First-principles data

| crystal | space group | case | functional | result |
|---|---|---|---|---|
| trigonal HfSnSe4 | P-3m1 | -1% biaxial strain parallel to (0001) | r²SCAN+D3(BJ) | strain energy per atom 2.407 meV/atom; average of the two in-plane principal stresses (tension taken as positive) -1.487 GPa |
| MnRu3 | Pmmn | +1.2% biaxial strain in the (001) plane | r2SCAN meta-GGA | N(E) within ~0.2 eV of EF 0.912 states/eV per atom; strain energy per atom 7.271 meV/atom; average of the two in-plane principal stresses (tension taken as positive) 7.469 GPa |